Computed values

| Formula | System | Method | Remark | Result |
|---|---|---|---|---|
| fcc Rh Σ9 (221)[1-10] symmetrical tilt grain boundary with Ge impurity | areal solute density 1/0.87 nm⁻² | r²SCAN | this method missed its lab check | solute segregation energy to the lowest-energy site from a substitutional site in bulk Rh (negative if bound) -0.43 eV |
| Rh(111)/double-layer graphene coincidence interface containing Ti | one solute atom in 0.81 nm², cells matched 13:16 at the surfaces, in-plane twist 13.9°, graphene strains -1.6% and -1.6% | r2SCAN+rVV10 | not checked against measurements; an idealized interface, with no sites tried inside the graphene | solute segregation energy to the lowest-energy site from a substitutional site in bulk Rh (negative if bound) -0.48 eV |
| P at the coincidence-site interface formed by joining Rh(111) to Ti(0001) | one impurity atom per 1.00 nm², near-coincidence match of 16:13 surface cells, in-plane rotation 13.9°, misfit accommodated by straining the titanium 1.6% and 1.6% | PBEsol | not checked against measurements; an idealized interface, with no sites tried inside the Ti | solute segregation energy to the lowest-energy site from a substitutional site in bulk Rh (negative if bound) -0.94 eV |
| interfacial Sn in the Rh(111)/Si₃N₄(0001) coincidence interface (beta polymorph of Si₃N₄) | 1 solute per 1.56 nm², 25:3 surface unit cell match, twist angle 30°, Si₃N₄ strain 2% and 2% | r²SCAN | not checked against measurements; an idealized interface, with no sites tried inside the Si3N4 | solute segregation energy to the lowest-energy site from a substitutional site in bulk Rh (negative if bound) -0.56 eV |
| Mg at the coincidence interface of Rh(111) with bcc Ta(110) | substituting on the most open Rh site, one solute atom per 0.75 nm², matched at 6:5 surface cells, rotated by 19.5°, Ta strained by -0.4% and -2.4% | r²SCAN | not checked against measurements; an idealized interface, with no sites tried inside the Ta | E_seg vs. substitutional solute in bulk Rh (E_seg < 0: segregation favored) 0.85 eV |
| Mg at the Rh(111)/TiN(111) coincidence interface with N-terminated TiN | substituting on the most open Rh site, one solute atom per 1.00 nm², matched at 16:13 surface cells, rotated by 13.9°, TiN strained by -0.4% and -0.4% | r²SCAN | not checked against measurements; an idealized interface, with no sites tried inside the TiN | E_seg vs. substitutional solute in bulk Rh (E_seg < 0: segregation favored) -0.13 eV |
| solute W at the coherent Rh(111)/Ru(0001) heterointerface | substituted for Rh at a distance of 1.1 Å from the interface, solute areal density 1/(0.75 nm²), lattice-matched with 1:1 surface cells at a relative rotation of 0°, Ru lattice strained -0.6% and -0.6% | r²SCAN | not checked against measurements; an idealized interface, with no sites tried inside the Ru | E_seg vs. substitutional solute in bulk Rh (E_seg < 0: segregation favored) 0.34 eV |